subsurface interstitial C under the TiN(100) surface, 1.4 C atoms/nm², most stable site 2.15 to 4.3 Å deep
functional: rev-vdW-DF2
remark: a host atom moved far off its site
largest displacement of a host atom: 1.40 Å
strain energy of the host lattice: 4.91 eV

wurtzite AlN with Ca on 16.7% of the cation sites and Ti on 16.7% of the cation sites, (0001) film at +1% biaxial strain, one quasi-random Al32Ca8Ti8N48 cell, lowest unconstrained path found for polarization reversal in 48 formula units
functional: HSE06 on r2SCAN+rVV10 geometries
computed band gap (at the transition state): 2.68 eV

diffusion of the pair of substitutional Ru and a vacancy on Al sites along the Σ5 (310)[001] symmetric tilt grain boundary in L12 Al3Sc
functional: r²SCAN
remark: not checked against measurements
migration barrier (along [001]): 2.55 eV
migration barrier (along [1-30]): 3.81 eV
migration barrier in the easiest direction minus the bulk's: 0.52 eV
migration barrier in the easiest direction minus the bulk's, plus the segregation energy: -2.16 eV

sapphire (aluminum(III) oxide), Os replacing Al (Os_Al), charge -2, spin 1/2, about C1 symmetry, nucleus: O with 4 Al at 1.84 to 2.05 Å, 4.78 Å from the atom with the most spin
functional: r2SCAN on HSE06 geometries
remark: this charge is never the stable one; in a test radical the isotropic part was over 25% off the all-electron value
isotropic ¹⁷O hyperfine coupling a: -13.6 MHz
axial ¹⁷O hyperfine coupling b (A∥ = a + 2b): -1.26 MHz